Calculated properties

Ta₂W₃ in P4/mmm, Ti_W defect (site 3 of 4), substituted fraction x = 1/24 by GGA-PBEsol -> density of states within about 0.4 eV of the Fermi level 0.646 states/eV per atom
1T-NbTe2 in P-3m1, Sn substituting for Te, 5.56% Sn by MS2 (remark: doubtful: the cells may differ in a second way, such as a distortion that only some of them made, so their differences needn't come from the stated change) -> density of states within about 0.4 eV of the Fermi level 0.489 states/eV per atom
LaMo₂Si₂C in P4/mmm by r2SCAN+SOC -> density of states within about 0.4 eV of the Fermi level 0.467 states/eV per atom
Hf₂RuZn in P4/mmm, neutral Zn_Ru defect, supercell of 32 atoms by r²SCAN -> density of states within about 0.4 eV of the Fermi level 0.376 states/eV per atom
Pd₁₂CuSn₃ in P4/mmm, Ge_Sn defect (site 1 of 2), substituted fraction x = 1/6 by r²SCAN -> density of states within about 0.4 eV of the Fermi level 0.613 states/eV per atom
LaAuSi in P6₃/mmc by TASK -> density of states within about 0.4 eV of the Fermi level 0.378 states/eV per atom
CuRh₂Sn₂ in Pmma, neutral Snᵢ defect, supercell of 30 atoms by GGA-PBEsol -> density of states within about 0.4 eV of the Fermi level 0.445 states/eV per atom
SrFe₂NAs in Cmcm, Ni_As defect, substituted fraction x = 1/6 by r2SCAN+rVV10 -> density of states within about 0.4 eV of the Fermi level 0.558 states/eV per atom, spin polarisation near the Fermi level -24.23 %, net spin moment of the cell 38.97 μB, largest spin moment on one atom 2.973 μB
YRuGa5 in P4/mmm, Ag substituting for Ru, 1 in 4 by r²SCAN -> density of states within about 0.4 eV of the Fermi level 0.304 states/eV per atom
MgRh₃B in C2, Cu_Mg defect, substituted fraction x = 1/6 by GGA-PBEsol -> density of states within about 0.4 eV of the Fermi level 0.660 states/eV per atom
Nb₃Bi in Pm3̄n, Sn_Bi defect, substituted fraction x = 1/8 by GGA-PBEsol -> density of states within about 0.4 eV of the Fermi level 0.821 states/eV per atom
BaInAs in Pnma by r2SCAN+D3(BJ)-ATM -> density of states within about 0.4 eV of the Fermi level 0.186 states/eV per atom